DFT results

With PBEsol on r²SCAN+rVV10 geometries, we obtain for a rutile-type TiO₂–ZrO₂ superlattice with (110) interfaces (2 and 2 cation planes in turn, stress-free, space group P-1, the ideal rutile cell's axes a ≤ b) (remark: this method missed its lab check) an electronic dielectric constant along a of 5.54, a bb component of the electronic dielectric tensor of 5.51 and an electronic (ion-clamped) permittivity along c of 6.45.

Calculations on RP-phase Sr₃Zr₂O₇ ((001) film at -2% biaxial strain, space group Cmc21, the ideal Ruddlesden-Popper cell's axes a ≤ b) with DFT-PBEsol (remark: the same calculation in PBEsol on the r2SCAN+rVV10 structure missed its lab check) yield an electronic dielectric constant along a of 4.41, a bb component of the electronic dielectric tensor of 4.41 and an electronic (ion-clamped) permittivity along c of 4.36.

Calculations on CaO with the sodium chloride structure (stress-free, space group Fm-3m, pseudocubic axes a ≤ b ≤ c) with PBEsol on r²SCAN+rVV10 geometries (remark: this method missed its lab check) yield an electronic dielectric constant along a of 3.85, a bb component of the electronic dielectric tensor of 3.85 and an electronic (ion-clamped) permittivity along c of 3.85.

Calculations on perovskite-type SrTiO₃ in which lanthanum replaces 1 of the strontium atoms and aluminum replaces 1 of the titanium atoms in 8 formula units (one quasi-random cell, stress-free, space group P1, pseudocubic axes a ≤ b ≤ c) with DFT-PBEsol (remark: the same calculation in PBEsol on the r2SCAN+rVV10 structure missed its lab check) yield an electronic dielectric constant along a of 5.93, a bb component of the electronic dielectric tensor of 5.97 and an electronic (ion-clamped) permittivity along c of 5.98.

Calculations on rutile TiO₂ ((111) film at -3% biaxial strain, space group Cm, the ideal rutile cell's axes a ≤ b) with DFT-PBEsol (remark: the same calculation in PBEsol on the r2SCAN+rVV10 structure missed its lab check) yield an electronic dielectric constant along a of 7.39, a bb component of the electronic dielectric tensor of 7.39 and an electronic (ion-clamped) permittivity along c of 8.51.

Calculations on perovskite BaTiO₃:Zr (7 Zr_Ti per 8 f.u.) (one quasi-random cell, stress-free, space group R-3, pseudocubic axes a ≤ b ≤ c) with DFT (LDA) (remark: the same calculation in PBEsol on the r2SCAN+rVV10 structure missed its lab check) yield an electronic dielectric constant along a of 5.10, a bb component of the electronic dielectric tensor of 5.10 and an electronic (ion-clamped) permittivity along c of 5.10.

With DFT-PBEsol, we obtain for a (001) SrTiO₃/LaAlO₃ perovskite SL (2 and 2 cation planes in turn, stress-free, space group P4bm, pseudocubic axes a ≤ b) (remark: the same calculation in PBEsol on the r2SCAN+rVV10 structure missed its lab check; its symmetry isn't settled) an electronic dielectric constant along a of 5.43, a bb component of the electronic dielectric tensor of 5.43 and an electronic (ion-clamped) permittivity along c of 5.21.

With DFT (LDA), we obtain for anatase TiO2 with 2 Al for Ti and 2 interstitial H in 8 formula units (lowest arrangement found, stress-free, space group P21, the ideal anatase cell's axes a ≤ b) (remark: the same calculation in PBEsol on the r2SCAN+rVV10 structure missed its lab check) an electronic dielectric constant along a of 6.02, a bb component of the electronic dielectric tensor of 6.02 and an electronic (ion-clamped) permittivity along c of 5.02.

With DFT (LDA), we obtain for a rutile TiO₂ supercell (16 formula units) containing 1 oxygen vacancy and 2 Al substituting for Ti (lowest arrangement found, (101) film strained 50% of the way to the lattice of IrO2, space group Cm, the ideal rutile cell's axes) (remark: the same calculation in PBEsol on the r2SCAN+rVV10 structure missed its lab check; the rutile cell can't hold a distortion that may lower it; functionals give different space groups; for one orientation of the dopants) an electronic dielectric constant along a of 6.34, a bb component of the electronic dielectric tensor of 6.24 and an electronic (ion-clamped) permittivity along c of 7.71.

With DFT (LDA), we obtain for an anatase TiO₂ supercell of 8 formula units with 1 La and 1 V substituting for Ti (lowest arrangement found, stress-free, space group Cm, the ideal anatase cell's axes a ≤ b) (remark: the same calculation in PBEsol on the r2SCAN+rVV10 structure missed its lab check; functionals give different space groups) an electronic dielectric constant along a of 6.39, a bb component of the electronic dielectric tensor of 6.26 and an electronic (ion-clamped) permittivity along c of 5.60.

With DFT-PBEsol, we obtain for perovskite SrTiO3 with 1 Ba for Sr in 4 formula units ((001) film at -1% biaxial strain, space group P4mm, pseudocubic axes a ≤ b) (remark: the same calculation in PBEsol on the r2SCAN+rVV10 structure missed its lab check; for one orientation of the dopants; its symmetry isn't settled) an electronic dielectric constant along a of 6.28, a bb component of the electronic dielectric tensor of 6.28 and an electronic (ion-clamped) permittivity along c of 5.78.

With DFT (LDA), we obtain for the perovskite polymorph of LaErO₃ (stress-free, space group Pnma, pseudocubic axes a ≤ b ≤ c) (remark: the same calculation in PBEsol on the r2SCAN+rVV10 structure missed its lab check) an electronic dielectric constant along a of 4.77, a bb component of the electronic dielectric tensor of 4.77 and an electronic (ion-clamped) permittivity along c of 4.52.

Calculations on rutile TiO₂ ((110) film strained 50% of the way to the lattice of RuO2, space group Cmm2, the ideal rutile cell's axes a ≤ b) with DFT (LDA) (remark: the same calculation in PBEsol on the r2SCAN+rVV10 structure missed its lab check) yield an electronic dielectric constant along a of 7.68, a bb component of the electronic dielectric tensor of 7.68 and an electronic (ion-clamped) permittivity along c of 8.83.

Calculations on the perovskite polymorph of TbScO₃ (stress-free, space group Pnma, pseudocubic axes a ≤ b ≤ c) with PBEsol on r²SCAN+rVV10 geometries (remark: this method missed its lab check) yield an electronic dielectric constant along a of 4.90, a bb component of the electronic dielectric tensor of 4.90 and an electronic (ion-clamped) permittivity along c of 4.64.

With PBEsol on r²SCAN+rVV10 geometries, we obtain for perovskite-type SrTiO₃ in which lanthanum replaces 1 of the strontium atoms and nitrogen replaces 1 of the oxygen atoms in 4 formula units (lowest arrangement found, stress-free, space group P1, pseudocubic axes a ≤ b ≤ c) (remark: this method missed its lab check) an electronic dielectric constant along a of 6.52, a bb component of the electronic dielectric tensor of 6.50 and an electronic (ion-clamped) permittivity along c of 7.44.

With DFT (LDA), we obtain for perovskite SrTiO₃:Ba (1 Ba_Sr per 4 f.u.) ((001) film clamped to the lattice of SrRuO3, space group Pm, pseudocubic axes a ≤ b) (remark: the same calculation in PBEsol on the r2SCAN+rVV10 structure missed its lab check; for one orientation of the dopants; its symmetry isn't settled) an electronic dielectric constant along a of 6.39, a bb component of the electronic dielectric tensor of 6.39 and an electronic (ion-clamped) permittivity along c of 6.19.

With DFT-PBEsol, we obtain for perovskite BaSnO3 ((111) film at -2% biaxial strain, space group C2/c, pseudocubic axes a ≤ b ≤ c) (remark: the same calculation in PBEsol on the r2SCAN+rVV10 structure missed its lab check; its symmetry isn't settled) an electronic dielectric constant along a of 4.84, a bb component of the electronic dielectric tensor of 4.84 and an electronic (ion-clamped) permittivity along c of 4.82.

Calculations on rutile TiO2 ((110) film strained 50% of the way to the lattice of MoO2, space group Imma, the ideal rutile cell's axes a ≤ b) with DFT-PBEsol (remark: the same calculation in PBEsol on the r2SCAN+rVV10 structure missed its lab check) yield an electronic dielectric constant along a of 6.78, a bb component of the electronic dielectric tensor of 6.78 and an electronic (ion-clamped) permittivity along c of 8.52.

Calculations on rutile TiO2 with 2 In for Ti and 2 Sb for Ti in 8 formula units (lowest arrangement found, stress-free, space group Cm, the ideal rutile cell's axes a ≤ b) with DFT-PBEsol (remark: the same calculation in PBEsol on the r2SCAN+rVV10 structure missed its lab check) yield an electronic dielectric constant along a of 5.41, a bb component of the electronic dielectric tensor of 5.41 and an electronic (ion-clamped) permittivity along c of 6.31.

Calculations on perovskite SrTiO₃:Ba (3 Ba_Sr per 4 f.u.) (lowest arrangement found, (001) film at -2% biaxial strain, space group P4mm, pseudocubic axes a ≤ b) with DFT-PBEsol (remark: the same calculation in PBEsol on the r2SCAN+rVV10 structure missed its lab check; for one orientation of the dopants) yield an electronic dielectric constant along a of 6.30, a bb component of the electronic dielectric tensor of 6.30 and an electronic (ion-clamped) permittivity along c of 5.48.

Calculations on TiO₂ rutile with mixed substitutional and interstitial Mg doping (1 Ti-site Mg and 1 Mg_i per 8 f.u.) (lowest arrangement found, stress-free, space group P1, the ideal rutile cell's axes a ≤ b) with DFT-PBEsol (remark: the same calculation in PBEsol on the r2SCAN+rVV10 structure missed its lab check) yield an electronic dielectric constant along a of 5.17, a bb component of the electronic dielectric tensor of 5.02 and an electronic (ion-clamped) permittivity along c of 6.11.

With DFT (LDA), we obtain for the perovskite polymorph of SrZrO₃ ((001) film at 0% biaxial strain, space group Pnma, pseudocubic axes a ≤ b) (remark: the same calculation in PBEsol on the r2SCAN+rVV10 structure missed its lab check) an electronic dielectric constant along a of 4.67, a bb component of the electronic dielectric tensor of 4.64 and an electronic (ion-clamped) permittivity along c of 4.67.

With PBEsol on r²SCAN+rVV10 geometries, we obtain for (Dy, F) co-doped anatase TiO₂ (1 Dy_Ti + 1 F_O in 8 f.u.) (lowest arrangement found, stress-free, space group Cm, the ideal anatase cell's axes a ≤ b) (remark: this method missed its lab check; the anatase cell is probably only metastable) an electronic dielectric constant along a of 5.76, a bb component of the electronic dielectric tensor of 6.25 and an electronic (ion-clamped) permittivity along c of 5.66.

Calculations on rutile TiO₂ ((101) film clamped to the lattice of WO2, space group P1, the ideal rutile cell's axes) with PBEsol on r²SCAN+rVV10 geometries (remark: this method missed its lab check) yield an electronic dielectric constant along a of 6.09, a bb component of the electronic dielectric tensor of 6.38 and an electronic (ion-clamped) permittivity along c of 8.24.

With DFT-PBEsol, we obtain for rutile TiO2 with 1 Te for Ti in 8 formula units (stress-free, space group Cm, the ideal rutile cell's axes a ≤ b) (remark: the same calculation in PBEsol on the r2SCAN+rVV10 structure missed its lab check; the gap is narrow, which makes responses unsure) an electronic dielectric constant along a of 7.83, a bb component of the electronic dielectric tensor of 7.83 and an electronic (ion-clamped) permittivity along c of 10.06.

Calculations on rutile TiO₂ with 4 Ti replaced by Ta, plus 1 Ti vacancy, per 16 formula units (lowest arrangement found, stress-free, space group F222, the ideal rutile cell's axes a ≤ b) with PBEsol on r²SCAN+rVV10 geometries (remark: this method missed its lab check; the rutile cell can't hold a distortion that may lower it) yield an electronic dielectric constant along a of 6.66, a bb component of the electronic dielectric tensor of 6.66 and an electronic (ion-clamped) permittivity along c of 7.57.

Calculations on perovskite SrTiO₃ with 1 Y_Ti and 1 Ta_Ti substitutions in 8 formula units (lowest arrangement found, stress-free, space group P1, pseudocubic axes a ≤ b ≤ c) with DFT (LDA) (remark: the same calculation in PBEsol on the r2SCAN+rVV10 structure missed its lab check) yield an electronic dielectric constant along a of 5.56, a bb component of the electronic dielectric tensor of 5.55 and an electronic (ion-clamped) permittivity along c of 5.37.

With DFT (LDA), we obtain for a rutile-type TiO₂–SnO₂ superlattice with (001) interfaces (2 and 1 cation planes in turn, stress-free, space group P21/c, the ideal rutile cell's axes a ≤ b) (remark: the same calculation in PBEsol on the r2SCAN+rVV10 structure missed its lab check; the rutile cell can't hold a distortion that may lower it; its symmetry isn't settled) an electronic dielectric constant along a of 6.26, a bb component of the electronic dielectric tensor of 6.26 and an electronic (ion-clamped) permittivity along c of 7.04.

Calculations on rutile-phase TiO₂ doped substitutionally with 1 Al in place of Ti and interstitially with 1 H per 8 formula units (lowest arrangement found, stress-free, space group P1, the ideal rutile cell's axes a ≤ b) with DFT (LDA) (remark: the same calculation in PBEsol on the r2SCAN+rVV10 structure missed its lab check) yield an electronic dielectric constant along a of 6.52, a bb component of the electronic dielectric tensor of 6.62 and an electronic (ion-clamped) permittivity along c of 7.57.

Calculations on rutile TiO₂ with 2 Ti replaced by In and 2 O by F in a supercell of 8 formula units (lowest arrangement found, stress-free, space group Amm2, the ideal rutile cell's axes a ≤ b) with PBEsol on r²SCAN+rVV10 geometries (remark: this method missed its lab check) yield an electronic dielectric constant along a of 5.89, a bb component of the electronic dielectric tensor of 5.89 and an electronic (ion-clamped) permittivity along c of 6.27.

With PBEsol on r²SCAN+rVV10 geometries, we obtain for RP-phase Sr₃Ti₂O₇ (stress-free, space group I4/mmm, the ideal Ruddlesden-Popper cell's axes a ≤ b) (remark: this method missed its lab check) an electronic dielectric constant along a of 5.54, a bb component of the electronic dielectric tensor of 5.54 and an electronic (ion-clamped) permittivity along c of 5.26.

Calculations on Ruddlesden-Popper Sr₂TiO₄ with 2 Sr replaced by La and 2 Ti replaced by Al per 4 formula units (lowest arrangement found, stress-free, space group Pmma, the ideal Ruddlesden-Popper cell's axes a ≤ b) with DFT (LDA) (remark: the same calculation in PBEsol on the r2SCAN+rVV10 structure missed its lab check) yield an electronic dielectric constant along a of 4.58, a bb component of the electronic dielectric tensor of 4.58 and an electronic (ion-clamped) permittivity along c of 4.58.